R8 Si (R-3), substitutional Al (site 2 of 2), 1 of 32 replaced; DFT-LDA (remark: doubtful: it includes the strain energy of another functional's geometry); substitution energy 0.6 eV
HgZn5S3Se3 (P3m1), As on the S site (next to 3 Hg and 1 Zn), 1 of 9 replaced; PET-OMat-S (machine-learned potential); substitution energy 1.4 eV
AgCuIn4 (I422), Mg on the Ag site, 1 of 4 replaced; GGA-PBE; substitution energy 0.1 eV
ordered In0.5Ga0.5As (P3m1), Si on the As site (next to 1 Ga and 3 In), 1 of 18 replaced; MACE-MPA-0+D3(BJ) (machine-learned potential); substitution energy 1.1 eV
fluorite-type CoSi2 (Fm-3m), Al substituting for Si, 1 in 16; MACE-MPA-0 (machine-learned potential); substitution energy 0.1 eV
Ti2TaNbRu4 (R-3m), Zr on the Nb site, 1 of 4 replaced; PET-OMat-S (machine-learned potential); substitution energy -0.8 eV
ordered Sn0.375Si0.125Ge0.5 (P3m1), In on the Si site, 1 of 4 replaced; GGA-PBE (remark: doubtful: it includes the strain energy of another functional's geometry); substitution energy -0.1 eV
ordered LiCl0.5Br0.5 (P4/mmm), Ca on the Li site (next to 2 Br and 4 Cl), 1 of 16 replaced; GGA-PBE; substitution energy 1.7 eV
tetragonal PbTiO3, In on the Ti site, 1 of 6 replaced; PET-OMAD-S (machine-learned potential) (remark: doubtful: it relaxed to a cell whose proportions differ from the given one's by over 8%); substitution energy 5.9 eV
Ti8C5 (R-3m), Hf on the Ti site (3-fold site), 1 of 16 replaced; GGA-PBE; substitution energy 0.1 eV
Se (P3_121), substitutional Si, 1 of 27 replaced; PBE+D3(BJ); substitution energy 0.4 eV
Ta5NbN6 (Cm), Ru on the Ta site (site 4 of 4), 1 of 10 replaced; r2SCAN+rVV10; substitution energy 4.6 eV
ordered Ga0.125Al0.875N (Cmmm), Pb on the Al site (site 1 of 4), 1 of 14 replaced; PW91 (remark: doubtful: it includes the strain energy of another functional's geometry); substitution energy 9.0 eV
Si7C (P-43m), F on the C site, 1 of 4 replaced; PET-MAD-S 1.6 (machine-learned potential); substitution energy -2.2 eV
Mg2C2O3Se3 (C2), P on the O site (3-fold site), 1 of 9 replaced; DFT-LDA (remark: doubtful: it includes the strain energy of another functional's geometry); substitution energy 5.3 eV
A15 Nb3Ge, As on the Ge site, 1 of 8 replaced; GGA-PBE; substitution energy -0.3 eV